DFT-r2SCAN gives gold (Fm-3m) (remark: not checked against measurements) an open Fermi surface sheets as a percentage of total Fermi surface area of 100 %.

DFT-r2SCAN predicts that Rh₃LuB₂ (P6/mmm) (remark: not checked against measurements) has an open Fermi surface sheets as a percentage of total Fermi surface area of 80 %, a closed electron pockets, proportion of FS area of 18 % and a closed hole pocket share of the Fermi surface area of 1 %.

DFT-r2SCAN predicts that Au3In (Pmmn) (with the a axis shorter than b) (remark: not checked against measurements) has an open Fermi surface sheets as a percentage of total Fermi surface area of 99 %.

DFT-r2SCAN predicts that δ-AuSn (P63/mmc) (remark: not checked against measurements) has an open Fermi surface sheets as a percentage of total Fermi surface area of 63 %, a closed hole pocket share of the Fermi surface area of 11 % and a closed electron pockets, proportion of FS area of 26 %.